{"formula": "Ba2CaFeO6", "sg": "Fm-3m", "xc": "PBEsol+DMFT", "computed E_gap [eV]": 0.00}